Simulation summary

At the r²SCAN ΔSCF level, an O atom (neighbours Zn at 1.95 Å (which has 5 O), Zn at 2.00 Å (4 O), In at 2.11 Å (5 O), In at 2.28 Å (5 O); 3.44 Å from the defect) at an O vacancy holding one H (charge -1; as H on metal; the missing O was bonded to 1 In and 3 Zn; nearest metals Zn at 1.9 Å, Zn at 2.0 Å, Zn at 2.1 Å, In at 2.2 Å and Zn at 3.1 Å) in amorphous In-Zn oxide (In:Zn = 1:3) (remark: not checked against measurements; a learned potential made the glass; it may ionize in a larger cell; metals trap two of the electrons, and in HSE06 such forms are almost never as stable as charge +1; without the cell's charged background, about 0.2 eV higher per unit of positive charge) shows an E$_{B}$(O 1s) − ⟨E$_{B}$(O 1s, defect-free film)⟩ of -0.40 eV.
According to LAK + defect scattering theory, interstitial F next to a vacancy of Cu in CuAl (C2/m) (vacancy on the 2a Cu site, cell with β = 125°) (remark: not checked against measurements) has a direction-averaged residual resistivity per atomic percent in the dilute limit of 9.81 μΩ cm per at.%.
According to r²SCAN-D4//ωB97X-D3(BJ), the gas-phase dissociative electron attachment e⁻ + PdCpH → PdCp⁻ (rearranged) + H (remark: not checked against measurements) has a minimum energy thermochemically required for the reaction at 0 K of 1.27 eV.
At the harmonic transition-state theory on rev-vdW-DF2 level, HCHO(ads) → HCO(ads) + H(ads) on Me-amd-precovered (2.5 nm⁻²) Rh(111) (1.57 nm² cell, Me-amd: N,N'-dimethylacetamidinate) (remark: this method missed its lab check on clean surfaces' barriers) shows a log10(k$_{f}$/s⁻¹) at 200 °C of 13.0, a log10(k$_{f}$/s⁻¹) at 300 °C of 13.1, a log10(k$_{f}$/s⁻¹) at 400 °C of 13.1 and a common logarithm of the rate constant of the back reaction in s⁻¹ per site, at 300 °C and unit coverages of 6.9.
At the rev-vdW-DF2 level, the reaction Ru(CH2CHCHCH2)(PhEt)* → Ru(CH2CHCHCH)(PhEt)* + H* on Ru(0001) precovered with 7.5 H per nm² (1.59 nm² cell, PhEt: ethylbenzene) (remark: the barrier may be far too high, as the path may not begin at the reactant's lowest pose) shows a ZPE difference between transition state and initial state of -0.12 eV.
According to optB88-vdW//rev-vdW-DF2, the reaction Ni(Me-amd)2(g) + 2 Al(CH3)3(g) → Ni(s) + 2 Al(Me-amd)(CH3)2(g) + C2H6(g) (Me-amd: N,N'-dimethylacetamidinate) (remark: this method missed its lab check, putting depositions too far uphill) has a ΔE$_{elec}$ of reaction of -4.55 eV, a ΔG$_{rxn}$ (200 °C, each gas at 1 bar) of -4.14 eV, a ΔG$_{rxn}$ (300 °C, each gas at 1 bar) of -4.08 eV and a ΔG$_{rxn}$ (400 °C, each gas at 1 bar) of -4.02 eV.
According to ωB97M-V/SMD//B3LYP-D4, the aqueous scission of the germanium–silicon bond in GeH$_{2}$(SiH$_{3}$)-SiH$_{3}$ (a molecular model for SiGe) by HF in the presence of H$_{3}$O⁺ (dissociative (D) path, 3 added explicit waters, 1 M preassembled etchant) (remark: this method missed its lab check; ωB97M-V's barriers for Ge and SiGe are far above those from measured etch rates) has a largest free energy barrier at 25 °C measured from the reactants or any preceding minimum of 187.1 kJ mol⁻¹ and a log10 of the Eyring rate constant per bond (s⁻¹) at 25 °C and 1 M preassociated etchant of -20.0.
At the optB86b-vdW on r²SCAN geometries level, nickel diffusion via vacancies in CoSi$_{2}$ (Fm$\bar{3}$m) (starting from Ni_Si + V_Si, lowest-energy pair with Ni moved to the Co site) (remark: the same calculation in r2SCAN missed its lab check; an upper bound; a lower path may be missing) shows a diffusion activation energy at constant vacancy concentration of 1.46 eV.
At the RPBE//r²SCAN+rVV10 level, the removal of one surface atom as SiH4(g) on clean Si$_{0.5}$Ge$_{0.5}$(100)-p(2×2) with asymmetric dimers after uptake of 6.5 H/nm² (surface area of 1.23 nm² per cell) (remark: not checked against measurements; an upper bound; one random arrangement of the alloy) shows an E$_{removal}$ (easiest site found, any ligands from the surface) of 2.73 eV.
At the DFT (r2SCAN) level, diffusion of the $\mathrm{Se_{C}}$-$\mathrm{V_{C}}$ complex in diamond (C) (path: the lowest for long-range travel, charge 0) (remark: depends on the cell's size; a rival form or path lies close; this method missed its lab check) shows a ΔV$_{m}$ (> 0 if the migration barrier rises under compression) of 4.6 Å^3, a strain derivative of the migration barrier for biaxial strain in the (001) plane (tensile positive), minimum over orientations of -442 meV/%, a dE_m/dε for in-plane biaxial strain, (001) plane (ε > 0 in tension, max. over orientations) of 69 meV/%, a lower limit over orientations of the slope of hopping barrier versus tensile strain, uniaxial loading along [110] of -305 meV/% and a largest (most positive) strain coefficient of the migration energy among orientations, under uniaxial tension along [110] of 277 meV/%.
At the HSE06 on r²SCAN geometries level, a Ga atom (bonded to 4 O at 1.82 to 1.91 Å) (the higher in coupling of 2 such) in In-Ga-Zn oxide (amorphous, 2:3:1 metal atomic ratio) (defect-free, melt-quenched sample 7) (remark: such values missed their lab check; a learned potential made the glass; the sign means little, as η is near 1) shows a gallium-71 quadrupolar coupling C_Q of 25.4 MHz.
At the rev-vdW-DF2 level, SiCl$_{3}$CH$_{2}$CHCH$_{2}$* dissociation to SiCl$_{2}$CH$_{2}$CHCH$_{2}$* and Cl* on NiSi(010) with mixed Ni/Si termination (indexed with b < a < c) (remark: this method missed its lab check; the saddle is mainly another motion than the bond's breaking) shows a reaction barrier measured from the adsorbed reactant of 0.47 eV and an energy of the activated complex relative to the reactant in the gas phase of -1.61 eV.
According to BEEF-vdW on rev-vdW-DF2 geometries, an ordered monolayer of the alcohol C10H5F17O (R-OH → RO* + H*, R = 1H,1H,2H,2H-perfluorodecyl, H* on a surface anion) on bare (010) facet of the β polymorph of Ga$_{2}$O$_{3}$ (molecular coverage 1.46 nm⁻², 1 per periodic cell) (remark: this kind of calculation missed its lab check; such changes were mostly too negative; includes a rearrangement of the surface) has a Φ$_{coated}$ − Φ$_{uncoated}$ (step in E$_{vac}$ at zero band bending) of 0.09 eV.
According to transition-state theory on PBEsol, a single F atom adsorbed on W(100) (remark: the same calculation in r2SCAN+rVV10 missed its lab check on barriers; the prefactor is assumed, and may be tenfold off) has a jump rate per path in the next-easiest direction after the easiest at 25 °C of 2e+08 s⁻¹, a jump rate per path in the next-easiest direction after the easiest at 100 °C of 2e+09 s⁻¹, a jump rate per path in the next-easiest direction after the easiest at 250 °C of 3e+10 s⁻¹ and a jump rate per path in the next-easiest direction after the easiest at 400 °C of 1.4e+11 s⁻¹.
At the binary-encounter-Bethe (BEB) theory on G0W0 levels//ωB97X-D3(BJ) level, gaseous CH2FCH2 (name: 2-fluoroethyl radical) (remark: not checked against measurements) shows an E(σ$_{max}$) for electron-impact ionization of 88 eV.
According to RPBE//r²SCAN+rVV10, the removal of one surface atom as SiF4(g) on α-quartz SiO2(10-10) with 7.6 vicinal silanols per nm², after replacing 7.6 OH per nm² by F (surface area of 1.31 nm² per cell) (remark: not checked against measurements; an upper bound) has an E$_{removal}$ (easiest site found, any ligands from the surface) of 7.07 eV.
According to DFT (r2SCAN), a Ga atom (with a share of the trapped electrons; neighbours O at 1.89, 1.94 and 1.95 Å; nearest metal Ga at 2.49 Å; 2.39 Å from the defect) at interstitial H (charge -1; as a hydroxyl; nearest metals Ga at 2.4 Å, Ga at 2.5 Å, Ga at 2.6 Å, Ga at 2.6 Å and Ga at 2.9 Å) in a-GaZnO (Ga:Zn = 5:1) (remark: not checked against measurements; a learned potential made the glass; metals trap two of the electrons; includes a lasting rearrangement of the glass; without the cell's charged background, about 0.2 eV higher per unit of positive charge; with the core hole its sign may differ) has an initial-state chemical shift of the Ga 1s binding energy from its mean in the defect-free film of 0.25 eV and a Ga 1s binding energy shift in the initial-state approximation, relative to the same atom without the defect of 0.19 eV.
At the transition-state theory on PBEsol with r²SCAN+rVV10's prefactor level, a single Pb atom adsorbed on Al(111) (remark: the same calculation in r2SCAN+rVV10 missed its lab check on barriers; only a scale, as the barrier is under 3 kT) shows a single-path hopping rate in the most favorable direction at 25 °C of 3.6e+11 s⁻¹, a single-path hopping rate in the most favorable direction at 100 °C of 4.3e+11 s⁻¹, a single-path hopping rate in the most favorable direction at 250 °C of 5.3e+11 s⁻¹ and a single-path hopping rate in the most favorable direction at 400 °C of 6e+11 s⁻¹.
At the r²SCAN+rVV10 level, cubic rocksalt (B1) GaN with calcium and niobium substituting 8.33% and 4.17% of the cations, respectively (zero external stress, random alloy modelled by one Ga$_{42}$Ca$_{4}$Nb$_{2}$N$_{48}$ SQS) (remark: not checked against measurements) shows an a lattice parameter of 4.290 Å.
At the hybrid DFT (HSE06) level, hafnium-site manganese (MnHf) in HfZrO$_{4}$ (P$\bar{1}$) (ordered phase of the alloy) (remark: this method missed its lab check on levels) shows an E$_{ZPL}$ (hole capture, initial charge -2) of 2.80 eV, a relaxation energy for hole capture in charge state -2 of 1.37 eV, an average phonon energy for hole capture in charge state -2 of 58 meV, a Huang–Rhys factor (lower bound) for hole capture in the -2 charge state of 23.8, a classical barrier for nonradiative hole capture in charge state -2 of 0.37 eV and a PL band maximum ħω_max for radiative capture of a VBM hole in charge state -2 of 1.43 eV.
According to LAK on r²SCAN geometries, a Ga atom (bonded to 4 O; 3.87 Å from the defect) at an O vacancy holding one H (charge +1; as H on metal; the missing O was bonded to 1 Ga and 2 Zn; nearest metals Zn at 1.7 Å, Zn at 1.9 Å, Ga at 2.4 Å, Zn at 2.8 Å and Zn at 2.8 Å) in a-GaZnO (Ga:Zn = 1:5) (remark: such values missed their lab check; a learned potential made the glass) has a gallium-71 quadrupolar coupling C_Q of 7.0 MHz.
At the r²SCAN+rVV10 level, the etch step *Al + *OH + HI(g) → *Al-I + H2O(g) (HI turning OH into H2O) on AlN(0001) (top-layer Al sites: 75% Al-OH, 25% Al-H$_{2}$O) (simulation cell of 1.00 nm²) (remark: not checked against measurements; other bonds change too; the polar slab has an unscreened field; the surface is metastable, as it has a lower form) shows a ΣE(isolated products) − ΣE(isolated reactants) of -0.06 eV.
According to r²SCAN+rVV10, wurtzite AlN with Zn on 16.7% of the cation sites and Ti on 16.7% of the cation sites ((0001) film at +2% biaxial strain, one quasi-random Al32Zn8Ti8N48 cell, uniform polarization reversal through the layered hexagonal structure) has a V‡ per cation site of 19.85 Å^3, a lattice parameter ratio c/a of the transition-state structure of 1.365 and a calculated bandgap energy (at the transition state) of 0.4 eV.
At the r²SCAN on r²SCAN+rVV10 geometries level, an isolated slab with 6 metal-atom layers built from bulk P21/c ZrO$_{2}$ in the (001) orientation (2×1 cell, bare, 1 Be on Zr sites and 1 O vacancy per 54 Å² cell, dopants in the outermost cation layer) (remark: the same calculation in r2SCAN+rVV10 missed its lab check; the doped film is only metastable with the dopants in the middle) shows an E$_{seg}$(Be) vs. slab center, negative means segregation is favored of -1.786 eV per Be.